Simulation summary

Compound  Space group  Functional  Energy of mixing from AlSiP and AlGeP in the R3m structure [meV/atom]
monoclinic Al2SiGeP2  Cm  DFT-LDA  17.04